Simulation summary

Compound & Symmetry & Functional & Average volume per atom [Å³/atom] \\
\hline
Ba1 Mg1 O6 Sr1 W1 & F4̄3m & r2SCAN & 12.9 \\